{"formula": "Au2Ga2Sn intermetallic", "sg": "P-3m1, trigonal", "xc": "PET-OMat-S (machine-learned potential)", "atomic volume [Å³ per atom]": 22}
{"formula": "RbLiCdS2 (rubidium lithium cadmium sulfide)", "sg": "I-4m2, tetragonal", "xc": "PBEsol", "atomic volume [Å³ per atom]": 24}